r2SCAN+rVV10 gives the band of the umbrella of SiH3 bonded to Si (one mode per cell) at the reacting site after the step Si2H6(g) → Si2H5* + H* (at an adatom and the nearest rest atom (bare Si and bare Si)) on clean Si(111)-2×2 with adatoms (1.5 nm² cell) (remark: the product may have lower forms) a vibrational frequency in the harmonic approximation of 864 cm-1 and an ω_harm (D in place of H) of 639 cm-1.
rev-vdW-DF2 predicts that the band of the umbrella of SiH3 bonded to O (one mode per cell) at the reacting site before the step O-SiH3* + H2O → O-SiH2(OH)* + H2 (earlier: SiH3(NiPr2) binds at O-H and loses NiPr2 as HNiPr2) on α-cristobalite SiO₂(101) slab bearing 4.9 single silanols (≡Si-OH) per square nanometer of surface (1.6 nm² cell) (remark: such values missed their lab check in r2SCAN+rVV10) has a vibrational frequency in the harmonic approximation of 961 cm-1.
PBEsol gives the band of the O-H stretch of weakly hydrogen-bonded OH bonded to two Al (2 modes per cell) at the reacting site after the step O-H* + O-MoF5* → (O)2MoF4* + HF (earlier: MoF6 binds at O-H and loses F as HF) on hydroxylated alpha-Al₂O₃ (0001) carrying 15.3 × 10¹⁴ bridging OH/cm² (1.4 nm² cell) (remark: such values missed their lab check in r2SCAN+rVV10; the product may have lower forms) an intensity-weighted band centre (harmonic) of 3680 cm-1.
rev-vdW-DF2 gives the band of the antisymmetric Si-N stretch of NH bonded to two Si (mixed with the bend of NH bonded to two Si; motion of the slab's own bonds; 9 modes per cell) on β-Si3N4(0001) with 6.0 Cl and 6.0 NH per nm² (1.5 nm² cell) (remark: such values missed their lab check in r2SCAN+rVV10) an intensity-weighted band centre (harmonic) of 942 cm-1.